Calculated properties

Formula, Symmetry, System, Theory, Remark, Result
HgS4Te2Zn5, R3, -, PBEsol, -, hole mass (harmonic mean over directions) 0.260 m_e; shear modulus (Hill average) 26.48 GPa; Young's modulus (Hill average) 69.77 GPa; elastic constant C11 101.4 GPa; elastic constant C12 48.17 GPa
AsB4P2Sb, Pm, under +4.5% shear between [010] and [001], TASK, -, mean electron mass 0.29 m_e
Co4Fe3Si, P4/mmm, -, PBEsol, -, density 8.300 g/cm³; mean distance to the nearest neighbour 2.402 Å; lattice constant a 3.910 Å; lattice constant c 5.645 Å; mean distance from the Si site to its 8 nearest neighbours 2.392 Å
ordered Cd0.6Hg0.4S, Imm2, -, Stillinger-Weber (force field), without LO-TO splitting, top optical phonon 375 cm-1
RbLaS2, R-3m, -, WC, -, mean electron mass 0.68 m_e
CuPdRh6, C2, -, PET-OMAD-S (machine-learned potential), -, volume 13.4 Å³/atom
Cs2RbCoO6, Fm-3m, -, HSEsol, -, calculated band gap 0.96 eV
Ni5Cu4In2Sb, P3m1, -, r2SCAN, -, density of states within about 0.4 eV of the Fermi level 0.624 states/eV per atom
WMn2In, P4/mmm, -, rMS-RPBEl, doubtful, volume 15.8 Å³/atom
ordered Si0.5Sn0.5, P63mc, "+3% biaxial strain in (0001), no Poisson relaxation", PET-OMAD-S (machine-learned potential), -, "energy relative to the unstrained cell 19.61 meV/atom; mean in-plane stress, positive in tension 3.615 GPa"
CaLuSSe, P4mm, -, r2SCAN, -, bulk modulus 77 GPa
AlC4Cs2GaO12, P-1, uniaxial strain ∥ [100]: -1%, mBJ, -, calculated smallest direct gap 6.442 eV
Ga2S2Te, R-3m, "-3% biaxial strain in (0001), no Poisson relaxation", r2SCAN+D4, -, calculated band gap 0.00 eV
FeMn2Ni8Pt, Cm, "+1.6% biaxial strain in (100), no Poisson relaxation", PBEsol, -, "density of states within about 0.4 eV of the Fermi level 0.914 states/eV per atom; spin polarisation near the Fermi level -9.84 %; largest spin moment on one atom 3.312 μB; energy relative to the unstrained cell 8.665 meV/atom; mean in-plane stress, positive in tension 7.493 GPa"
Zr3Pd2PtIn3, P-62m, -, MACE-MPA-0 (machine-learned potential), -, elastic constant C44 49.22 GPa; Poisson's ratio (Hill average) 0.345; longitudinal speed of sound in a polycrystal 4.155 km/s; transverse speed of sound in a polycrystal 2.019 km/s; elastic Debye temperature 249.4 K
AlCu2Fe4Hf4In3Rh2, Fmm2, "+1% biaxial strain in (001), no Poisson relaxation", HSE06, -, density of states within about 0.4 eV of the Fermi level 0.259 states/eV per atom; spin polarisation near the Fermi level 10.60 %
MgNiPtTi, F-43m, -, LAK, -, density of states within about 0.2 eV of the Fermi level 0.706 states/eV per atom; mean Fermi velocity 3.970 10⁵ m/s
CoFeTiV, F-43m, -, PBEsol, -, net moment 0.42 μB/atom
CdSnTe4Zn2, I-4, -, HSE06, -, volume 34.4 Å³/atom
Bi2O7Sr2, C2/m, -, MS2, -, calculated band gap 1.45 eV
Al4Ga3Nb, I4/mmm, -, PBEsol, -, volume 16.4 Å³/atom
Ru2CoNiAl4, P4/mmm, P4/mmm order with 100% unlike pairs, r2SCAN, -, density of states within about 0.4 eV of the Fermi level 0.265 states/eV per atom
B2C8CdN8, P-3m1, -, MVS, doubtful, hole mass (harmonic mean over directions) 2.206 m_e
ordered CuS0.5Te0.5, R3m, -, SG4, doubtful: it includes the strain energy of another functional's geometry, energy of formation -0.04 eV/atom